Computed values

Calculations on AlB2-type CaGa2 (P6/mmm) with PET-OMAD-S (machine-learned potential) yield a V/N of 21.4 A^3/atom. Calculations on CoNiIrSi6 (Imm2) with DFT-LDA yield a density of states within about 0.4 eV of the Fermi energy of 0.267 states/eV per atom.